We ran RPBE-D3//r2SCAN+rVV10 on adsorbed SiH4 on alpha-cristobalite SiO2(101), 4.9 single SiOH/nm² (coverage 0.61 per nm², intact) (remark: the same calculation in r2SCAN+rVV10 missed its lab check) and found that its adsorbate binding energy Eb (more negative = stronger binding) is -0.19 eV.